formula, space group, system, theory, remark, result
HfZrTaSe6, P3m1, -, r²SCAN, -, "near-Fermi-level density of states (DOS, window half-width ≈ 0.2 eV) 0.291 states/eV per atom"
hexagonal intermetallic MnNiGa, No. 194, -, r²SCAN, doubtful, formation energy per atom -0.38 eV per atom
tetragonal intermetallic TiZnCd2, No. 123, with the lattice vectors of TiZnIn2, r²SCAN, "doubtful: differences from other cells or methods may come from unequal k-meshes, smearings or other settings", C44 56.19 GPa
monoclinic intermetallic TaWCoAl6, No. 3, -, r²SCAN, -, formation energy per atom -0.12 eV per atom
trigonal InAl5As4Bi2, No. 156, with the lattice vectors of InAl5As4Sb2, r²SCAN, -, G_H 27.05 GPa; E_VRH 71.36 GPa; C11 103.0 GPa; C12 50.31 GPa; C13 38.30 GPa; C33 132.4 GPa
rhombohedral Pb4Sn3Se7 (lead tin selenide), No. 160, -, MS0, doubtful: it includes the strain energy of another functional's geometry, formation energy per atom -0.44 eV per atom
triclinic Zr2Mo3WO16 (zirconium molybdenum tungsten oxide), No. 1, -, GGA-PBEsol, -, average volume per atom 12.9 Å^3/atom
triclinic C7H6ClNO2, No. 2, under an applied pressure of 4.5 GPa, DFT-LDA, -, hole effective mass (harmonic mean over directions) 2.078 m_e
rhombohedral Sc2SbSe, No. 166, -, GGA-PBEsol, -, formation energy per atom -1.32 eV per atom
hexagonal Cs2AgCuTe2 (cesium silver copper telluride), No. 187, -, GGA-PBEsol, -, conduction-band effective mass 0.08 m_e
triclinic In4K4As3P, No. 1, -, DFT-LDA, doubtful: the gap is so narrow that the bands may be inverted, hole effective mass (harmonic mean over directions) 0.747 m_e
orthorhombic intermetallic SrMg2Hg6, No. 71, "(001) biaxial strain, ε = +3.6%", GGA-PBEsol, -, "near-Fermi-level density of states (DOS, window half-width ≈ 0.2 eV) 0.359 states/eV per atom; half-trace of the in-plane stress tensor (compression negative) 1.518 GPa"